DFT results

[r2SCAN+rVV10//rev-vdW-DF2] MoO2Br2(g) + 3 HCOOH(g) → Mo(s) + 3 CO2(g) + 2 HBr(g) + 2 H2O(g) (remark: this method missed its lab check, putting depositions too far uphill): reaction energy without zero-point or thermal corrections = 0.68 eV, thermodynamic driving force as ΔG of reaction at 200 °C, each gas at 1 bar = -1.28 eV, thermodynamic driving force as ΔG of reaction at 300 °C, each gas at 1 bar = -1.64 eV, thermodynamic driving force as ΔG of reaction at 400 °C, each gas at 1 bar = -2.00 eV